| formula | symmetry | system | functional | remark | result |
|---|---|---|---|---|---|
| wurtzite ZnO(10-10) hydroxylated to 3.0 terminal and 3.0 bridging OH plus 3.0 adsorbed H2O per nm² | - | C atom (in C5HF6O2; bonded to H and 2 C) of reacted hexafluoroacetylacetone (enol) (split into C5HF6O2 (on Zn) and H (on O)), coverage 0.75 per nm² | r2SCAN on r2SCAN+rVV10 geometries | other products may be lower | Bader charge of C (ground state) 0.01 e; Bader charge of C (with the core hole, counting its charge) -1.24 e; adsorbate's gain of Bader electrons with the core hole (which overstates the charge transfer) 0.14 |
| pristine Ta(110) | - | ordered monolayer of the thiol C6H5F9S (R-SH → RS* + ½ H2, R = 1H,1H,2H,2H-perfluorohexyl), 2.61 molecules per nm², 1 per cell | optB88-vdW on rev-vdW-DF2 geometries | this kind of calculation missed its lab check; such changes were mostly too negative; noisy by about 0.05 eV | change in work function on coating -0.93 eV |
| carbon at the (110) twist boundary (Σ3) of bcc tungsten | - | interstitial, 1.17 solute atoms per nm² | LAK + Landauer transport | the same calculation in r2SCAN missed its lab check on pure metals' clean boundaries; the functionals differ widely on the added resistance; may not be converged | specific resistance added to the clean boundary's -0.45 fΩ m²; specific resistance 1.62 fΩ m²; mean electron reflection probability 53.0 %; Landauer conductance per area 0.3280 ×10¹⁵ S/m² |
| the reaction NH3* → NH2* + H* on Ru(0001) precovered with 5.9 C2H5 per nm² | - | 1.02 nm² cell | harmonic transition-state theory on optB88-vdW//rev-vdW-DF2 | the same calculation in rev-vdW-DF2 missed its lab check on clean surfaces' barriers | log10 of the forward rate constant in s⁻¹ (200 °C) 3.1; log10 of the forward rate constant in s⁻¹ (300 °C) 4.9; log10 of the forward rate constant in s⁻¹ (400 °C) 6.2; log10 of the backward rate constant in s⁻¹ (300 °C, per site at unit coverages) 2.7; log10 of the reaction probability per collision from the gas (300 °C, if the layer doesn't block it) -7.9 |
| N(Si)2 dangling-bond defect near the interfaces of Si3N4 with the polar faces of GaN | - | 1.8 Å into the amorphous Si3N4 from interface 2, the N face, (000-1), of GaN against Si3N4 | DFT (r2SCAN) | one site in one model; the glass itself may hold the carrier; the same calculation in HSE06 missed its lab check | transition level above valence band of GaN (0/-1) 0.93 eV |
| hafnium zirconate | Pc | aluminum atom occupying a hafnium lattice site complexed with a gallium atom occupying a hafnium lattice site, polar orthorhombic phase, Hf and Zr in alternate (001) planes, charge -1, spin 1/2, about C1 symmetry, nucleus: O with 1 Al at 2.04 Å, 1 Hf at 2.05 Å, 1 Zr at 2.18 Å and 1 O at 2.23 Å, 2.23 Å from the atom with the most spin | r2SCAN on HSE06 geometries | this charge is never the stable one; in a test radical the isotropic part was over 25% off the all-electron value | isotropic ¹⁷O hyperfine coupling a -75.6 MHz; axial ¹⁷O hyperfine coupling b (A∥ = a + 2b) -43.2 MHz |
| substrate-free ZrO2 film with a thickness of 10 cation layers, cut parallel to the (011) plane of the polar Pca21 crystal | - | polar axis c, bare | r2SCAN on r2SCAN+rVV10 geometries | not checked against measurements; includes the effect of the field from its faces' net charge; it may have no barrier to the lower form; only metastable | excess energy per surface area (mean of both faces, relative to the crystal) 1.854 J/m²; energy relative to the bulk monoclinic (P21/c) phase 487.7 meV per cation |
| reaction SiHCl3* → SiHCl2* + Cl* on Si-terminated IrSi(011) (axes b < a < c) precovered with 7.6 Si per nm² | - | 1.57 nm² cell | harmonic transition-state theory on optB88-vdW//rev-vdW-DF2 | the same calculation in rev-vdW-DF2 missed its lab check on clean surfaces' barriers; the saddle is mainly another motion than the bond's breaking | log10 of the forward rate constant in s⁻¹ (200 °C) 7.9; log10 of the forward rate constant in s⁻¹ (300 °C) 8.7; log10 of the forward rate constant in s⁻¹ (400 °C) 9.2; log10 of the reaction probability per collision from the gas (300 °C) -2.8 |